Simulation summary

* interstitial hydrogen in low-density amorphous InGaZnO4 (5.53 g/cm³), Fermi level at the conduction band edge, relative to ½H2: r2SCAN (remark: a learned potential made the glass; not checked against measurements) formation energy standard deviation among defect sites, charge +1 0.24 eV, formation energy standard deviation across sites (charge -1, -1 state restricted to the hydride) 0.30 eV
* p(2×2) asymmetric-dimer reconstruction of clean Si(100), O atom (bonded to C) of intact adsorbed CO, at a coverage of 0.85/nm²: r2SCAN on r2SCAN+rVV10 geometries (remark: less sure, as electrons probably drifted into a level that the hole pulls down) QTAIM charge of O in the presence of the core hole, including the hole's charge -0.68 e, adsorbate's uptake of Bader electrons in response to core ionisation (overstates the charge transfer) 0.90
* the gas-phase reaction Mo(NtBu)2(OiPr)2 → Mo(NtBu)2H(OiPr) + Me2CO: ωB97M(2)//PBE0-D3(BJ) (remark: not checked against measurements; the saddle lies below the separated products) one-step enthalpy of the transition state relative to the reactants at 298 K 139.0 kJ mol⁻¹
* amorphous SiO2 with 4.1 OH per nm², bis(ethylcyclopentadienyl)ruthenium adsorbed on a full inhibitor layer of HCOOH (bound by HCOOH + OH* → CHO2* + H2O; 4.1 per nm²), less one molecule per cell,, 1.45 nm² cell: HSE06-D3(BJ)//r2SCAN+rVV10 (remark: not checked against measurements; one patch of a glass that a learned potential made; the slab has a lower form) adsorption energy for molecular (undissociated) adsorption, negative if favorable -0.90 eV
* hexagonal MoSn2 in P6_222, #180, r2SCAN-relaxed structure: r2SCAN + Boltzmann transport with a constant relaxation time (remark: this method missed its lab check on Hall coefficients for a constant mean free path; so anisotropic that a polycrystal's value can lie far from the mean) weak-field ordinary Hall coefficient at 295 K with the magnetic field along the a axis 15.5 ×10⁻¹⁰ m³/C, ordinary weak-field Hall coefficient at 295 K with the field along the c axis (negative for electron-like carriers) -8.31 ×10⁻¹⁰ m³/C, ordinary RH at 295 K (low-field limit, directional average, negative if electron-like) 7.53 ×10⁻¹⁰ m³/C
* surface-bound SiF on the (111) facet of rhodium, simulation cell of 1.01 nm² in the surface plane: r2SCAN+rVV10//rev-vdW-DF2 (remark: at best metastable in rev-vdW-DF2; lies above a mixture of thinner and denser layers in rev-vdW-DF2; the slab's lower magnetic state isn't used) ΔEf per adsorbate at θ = 13.9 nm⁻² (ref. HF(g), SiH4(g), H2(g)) -2.37 eV
* surface reaction Al(CH3)3I(ads) + MoO2I(ads) → Al(CH3)2I(ads) + MoO2(CH3)I(ads) on Mo(110): harmonic transition-state theory on r2SCAN+rVV10//rev-vdW-DF2 (remark: the same calculation in rev-vdW-DF2 missed its lab check on barriers; an adsorbate has partly split; a pose with a barely broken bond is lower; a bond is so stretched that an adsorbate may be little more than its pieces; close to its periodic image, so may depend on the cell's size; the path may rise further; the barrier may be far too high, as the path may not begin at the reactant's lowest pose; only an estimate, as no saddle converged; a reactant or product has no intact minimum) log10 k_fwd (s⁻¹ per site, unit coverages) at 200 °C 8.1, log10 k_fwd (s⁻¹ per site, unit coverages) at 300 °C 8.7, log10 k_fwd (s⁻¹ per site, unit coverages) at 400 °C 9.2
* ferroelectric Pca2_1 Hf0.5Zr0.5O2(001) film sandwiched between W(111) electrodes under short-circuit conditions, 8-cation-layer monodomain ordered-alloy film, abrupt interfaces, body-centered cubic tungsten strained to match, cubic fluorite as the polarization reference: LDA on r2SCAN+rVV10 geometries (remark: the same calculation in r2SCAN+rVV10 missed its lab check; the electrode is strained by up to 6.7%; includes any change in the interface's bonding) switching-induced shift of the electron injection barrier (P away from minus toward the electrode) -0.58 eV
* Ru(0001) surface with a monolayer of hydrogen adsorbed at fcc hollow sites, F atom (bonded to 3 Ru of the surface; accepting an H bond from F) of reacted F2 (split into HF (with H from the slab, with no bond to the surface) and F (on Ru)), at a coverage of 0.99/nm²: r2SCAN+rVV10 (remark: other products may be lower) minimum adsorbate–substrate bond length d(F–Ru) 2.27 Å, largest F(adsorbate)–Ru(surface) bond distance 2.34 Å, acceptor···H separation in the H bond accepted from F–H 1.66 Å, height relative to the topmost heavy atom of the surface before adsorption 1.7 Å
* fcc Ir in Fm-3m: rev-vdW-DF2 top of the phonon spectrum, neglecting LO/TO splitting 191 1/cm, ZPE 0.026 eV atom⁻¹, molar vibrational entropy at 298 K (per mole of formula units) 36.4 J/(mol K)
* isolated neutral F–Ta atom pair, lowest electronic state found, relative to the separated-atom limit: scalar-relativistic r2SCAN (remark: not checked against measurements) interaction energy at a separation of 0.2 Å 10263.5 eV, interaction energy at a separation of 0.25 Å 6285.5 eV, interaction energy at a separation of 0.3 Å 4063.4 eV, interaction energy at a separation of 0.35 Å 2696.9 eV, interaction energy at a separation of 0.4 Å 1850.8 eV, interaction energy at a separation of 0.45 Å 1311.6 eV
* Si3Ge (P-4m2) with B on 12.5% of the Ge sites (1.5×10²¹ cm⁻³), ordered alloy, periodic array of neutral dopants, at the undoped r2SCAN lattice, no spin-orbit coupling: LAK on r2SCAN geometries (remark: not checked against measurements) free holes per dopant 1
* pristine Cu(111), reaction Ru(dmbd)(CO)3 → Ru(dmbd)(CO)2* + CO* (Ru(dmbd)(CO)3 = tricarbonyl(2,3-dimethylbutadiene)ruthenium) at a full inhibitor layer of acetic acid (bound by AcOH → C2H3O2* + ½ H2; 6.7 per nm²), lateral cell area: 1.48 nm²: optB88-vdW//r2SCAN+rVV10 (remark: not checked against measurements; a higher saddle may lie on the way; a surface atom is drawn up, over an unknown barrier; from a constrained structure, not a true saddle) energy of the transition state with respect to the separated reactants 1.38 eV, activation barrier from the adsorbed state 1.95 eV
* SiF/δ-Ni2Si(100), Ni-terminated surface (lattice constants c > a > b), simulation cell of 1.05 nm² in the surface plane: r2SCAN+rVV10//rev-vdW-DF2 (remark: not checked against measurements; the surface itself rearranges) ΔEf per adsorbate at θ = 12.4 nm⁻² (ref. HF(g), SiH4(g), H2(g)) -1.77 eV, ΔEf per adsorbate at θ = 13.4 nm⁻² (ref. HF(g), SiH4(g), H2(g)) -1.66 eV
* gas-phase reaction WO2(NH2)2 → WO2(NH2) + NH2: r2SCAN-D4//PBE0-D3(BJ) (remark: not checked against measurements) bond-breaking enthalpy at 298 K 407.8 kJ mol⁻¹
* amorphous Al2O3 with 7.2 F per nm², aniline adsorbed, 1.11 nm² cell: transition-state theory on rev-vdW-DF2//r2SCAN+rVV10 (remark: not checked against measurements; includes a rearrangement of the surface; one patch of a glass that a learned potential made; the slab has a lower form) activation energy for molecular desorption from the Arrhenius equation at 250 °C 1.73 eV, base-10 logarithm of the rate constant for desorption of the intact molecule in s⁻¹ at 150 °C -2.4, base-10 logarithm of the rate constant for desorption of the intact molecule in s⁻¹ at 250 °C 1.5, base-10 logarithm of the rate constant for desorption of the intact molecule in s⁻¹ at 350 °C 4.2, base-10 logarithm of the rate constant for desorption of the intact molecule in s⁻¹ at 450 °C 6.1
* hydroxylated anatase TiO2(001) with 4.7 terminal OH/nm² after adsorption of 1.6 HF/nm², reaction HF(g) → HF(surface, split or whole), lateral cell area of 1.28 nm²: RPBE//r2SCAN+rVV10 (remark: not checked against measurements; a rebuilt layer, which a real surface needn't reach) average ΔE of reaction over the coverage range from zero to the present coverage -0.60 eV, mean reaction energy between 0.8 nm⁻² and this coverage -0.40 eV
* zinc-blende carborundum, interstitial Ta atom (Ta_i): r2SCAN (remark: this charge state isn't settled) shortest Ta–C bond length, q = +1 1.91 Å
* the intermediate in the aqueous cleavage of the Si-O bond of Si(CH3)2(OH)-OSi(OH)3 (a cluster model of a low-k organosilicate) by acid hydrolysis with H3O⁺, 3 further explicit waters, etchant at 1 mol/L, associative path; at this point: adduct: ωB97M-V/SMD//B3LYP-D4 WBI of the Si–O bond to the leaving group 0.37, intrinsic atomic orbital (IAO) charge on the Si center 1.67 e, charge of the departing O atom in the intrinsic atomic orbital basis -0.85 e
* AlH(CH3)2 adsorbate on the Al/Rh-terminated RhAl(110) facet: optB88-vdW//rev-vdW-DF2 (remark: the same calculation in rev-vdW-DF2 missed its lab check; a bond is so stretched that an adsorbate may be little more than its pieces) adsorption energy, with more negative values meaning stronger binding -2.36 eV, ΔEf (vs. Al(s), CH4(g), H2(g)) -0.75 eV
* gas-phase dissociation Al(NMe2) → Al + NMe2: B2GP-PLYP-D3(BJ)//ωB97X-D3(BJ) (remark: not checked against measurements) bond dissociation energy at 0 K 3.78 eV
* Sn(NMe2)4 adsorbed on hydroxylated monoclinic HfO2(-111), with 2.3 terminal OH and 2.3 bridging OH per nm², coverage 0.76 per nm², reacted: SnC8H25N4 (with H from the surface, on Hf and O): rev-vdW-DF2//r2SCAN+rVV10 (remark: not checked against measurements; other products may be lower) energy change on reactive adsorption of the gas-phase molecule (negative if exothermic) -2.23 eV
* (0001) surface of β-Si3N4 with NH2 and NH coverages of 6.0 and 6.0 nm⁻², surface N atom (bonded to H and Si, and to Ta of the adsorbate; donating an H bond to N; 0.1 Å above the adsorbate-free surface's top heavy atom) beside intact adsorbed TaCl5, at a coverage of 0.67/nm²: PBEsol ΔSCF on r2SCAN+rVV10 geometries (remark: its lab check passed, but had no case like this; a bond of the surface opens) BE(N 1s) relative to E_vac of the surface prior to adsorption (single-line experimental calibration) 400.58 eV, N 1s binding energy shift relative to the substrate peak 0.03 eV
* amorphous In-Ga oxide (In:Ga = 1:2), O atom (bonded to 2 In and 1 Ga; 2.70 Å from the defect) at interstitial H (charge -1; as a hydroxyl; nearest metals In at 2.4 Å, In at 2.7 Å, In at 2.7 Å, In at 2.8 Å and In at 3.0 Å): r2SCAN (remark: such values missed their lab check; a learned potential made the glass; it may ionize in a larger cell; metals trap two of the electrons, and in HSE06 such forms are almost never as stable as charge +1; includes a lasting rearrangement of the glass) ¹⁷O NMR quadrupolar coupling parameter C_Q 5.11 MHz, η (EFG) 0.35
* cubic cobalt disilicide in Fm-3m, #225, freestanding 0.61 nm (111) film, 6 atomic layers, Si termination top and bottom, bulk-truncated d12(Si–Co) = 0.77 Å, ordered O adatoms (8.2 nm⁻²) on the top face only: r2SCAN separation of atomic planes 1 and 2 from the top after relaxation 0.774 Å, separation of atomic planes 2 and 3 from the top after relaxation 0.867 Å, separation of atomic planes 3 and 4 from the top after relaxation 1.426 Å
* tetragonal iridium dioxide in P4_2/mnm, #136, r2SCAN-relaxed structure: HSE06 + Boltzmann transport with a constant mean free path (remark: the same calculation in r2SCAN missed its lab check) apparent carrier conc. n_Hall at 295 K (from magnitude of avg. RH) 7.13 ×10²² cm⁻³, μH/λ at 295 K (mean free path λ in nm) 0.720 cm²/(V s)
* Zr2Al2O7 (amorphous), reaction Zr-O + H2O → Zr-OH + H-O of one molecule with one Zr-O bond, transition-state structure, one representative bond of initial length 2.06 Å between the attacked Zr (bound to 8 O) and the departing O (bound to 3 Zr, at 111° and 121° to the bond): r2SCAN+rVV10 (remark: a learned potential made the glass; other bonds change too; the highest of 2 saddles; the attacked bond doesn't fully break; a higher saddle may lie on the way) Bader charge on the attacked Zr atom 2.66 e, Bader charge on the leaving O atom -1.34 e, QTAIM charge of the molecule's O atom -1.38 e, transferred-H Bader charge 0.62 e
* wurtzite BeO in P63mc, interstitial Mg: r2SCAN (remark: the guest may have taken a host atom's site) shortest Mg–O bond length, q = 0 1.87 Å
* Hf_W+V_Se defect complex in free-standing 2H-WSe2 single layer: r2SCAN+rVV10 (remark: not checked against measurements) formation energy when neutral (from hcp Hf, bcc W and solid Se) 1.75 eV
* an O vacancy in amorphous In-Ga oxide (In:Ga = 1:1), Fermi level at the conduction band minimum, against ½O2: HSE06 (remark: a learned potential made the glass; not checked against measurements) std. dev. over samples of the combined lowest formation energy and long-range migration barrier, charge +2 0.23 eV
* AlN(0001) slab with three F adatoms per four first-layer Al atoms, surface Al atom (bonded to 3 N and F; 1.8 Å below the adsorbate-free surface's top heavy atom) beside reacted AlCl3 (split into AlCl2 (on Al and F) and Cl (on Al)), at a coverage of 1.00/nm²: r2SCAN on r2SCAN+rVV10 geometries (remark: the slab has an unscreened polarization field; other products may be lower) ground-state QTAIM charge of Al 2.42 e, QTAIM charge of Al in the presence of the core hole, including the hole's charge 2.68 e
* prereaction complex for the ligand exchange ScCl3(g) + Si2H6(g) → ScHCl2(g) + SiH3SiH2Cl(g), in the singlet electronic state: ωB97X-D3(BJ) Sc–Cl distance (bond broken in the reaction) 2.29 Å, scandium-chlorine bond order from Mayer analysis for the bond that the reaction breaks 1.04, Si–H distance (bond broken in the reaction) 1.52 Å, silicon-hydrogen bond order from Mayer analysis for the bond that the reaction breaks 0.69, Sc–H distance (bond formed in the reaction) 2.05 Å, Mayer bond order (MBO) of the Sc–H bond created during the reaction 0.25